{"formula": "MgP₄ (magnesium tetraphosphide)", "sg": "P2₁/c, monoclinic", "case": "(001) surface, top layer a half-occupied layer of Mg, then P, from the bulk band edges", "xc": "r2SCAN", "E_vac − E_VBM [eV]": 4.73}
{"formula": "Sr₄MoO₆(111̄) slab", "sg": "C2/c, monoclinic", "case": "top layer Sr₂O₂, then Sr, from the bulk band edges", "xc": "HSE06", "E_vac − E_VBM [eV]": 2.36}
{"formula": "CoCr₂Se₄(110) slab", "sg": "C2/m, monoclinic", "case": "top layer Se, then Cr, from the bulk band edges", "xc": "HSE06", "E_vac − E_VBM [eV]": 5.80}
{"formula": "Cu₂InAlSe₃S(010) slab", "sg": "P1, triclinic", "case": "top layer Cu, then Se, from the bulk band edges", "xc": "r2SCAN", "E_vac − E_VBM [eV]": 5.21}
{"formula": "BaSe2O5", "sg": "P21/c", "case": "(010) surface, ending in O over Ba, from the bulk band edges", "xc": "r2SCAN", "E_vac − E_VBM [eV]": 6.31}
{"formula": "Na₂Mn(NH₂)₄(100) slab", "sg": "P2₁/c, monoclinic", "case": "top layer 2 H, then a half-occupied layer of H, a half-occupied layer of N, N, a half-occupied layer of H and NaMn, from the bulk band edges", "xc": "r2SCAN", "E_vac − E_VBM [eV]": 3.78}
{"formula": "BaZnO₂ (barium zinc oxide)", "sg": "P3₁21, trigonal", "case": "(0001) surface, top layer a half-occupied layer of Ba, then O, from the bulk band edges", "xc": "HSE06", "E_vac − E_VBM [eV]": 5.02}
{"formula": "SrP₇(001) slab", "sg": "P2₁/c, monoclinic", "case": "top layer P, then P, P, P, P and P, from the bulk band edges", "xc": "HSE06", "E_vac − E_VBM [eV]": 5.77}
{"formula": "Zn₂VO(PO₄)₂(310) slab", "sg": "I4cm, tetragonal", "case": "top layer O, then O, O and ZnOP, from the bulk band edges", "xc": "r²SCAN+U", "E_vac − E_VBM [eV]": 7.57}
{"formula": "C₉H₇NaO₇(010) slab", "sg": "P1̄, triclinic", "case": "top layer H, then O, from the bulk band edges", "xc": "r²SCAN+rVV10", "E_vac − E_VBM [eV]": 6.00}
{"formula": "Ba₂CaWO₆ (barium calcium tungsten oxide)", "sg": "I4/m, tetragonal", "case": "(110) surface, top layer O, then 2 Ba, from the bulk band edges", "xc": "r2SCAN", "E_vac − E_VBM [eV]": 4.48}
{"formula": "AlCr₃VS₈(112̄0) slab", "sg": "R3m, rhombohedral", "case": "top layer a half-occupied layer of Cr₂S₄, then AlCrVS₄, from the bulk band edges", "xc": "HSE06", "E_vac − E_VBM [eV]": 6.52}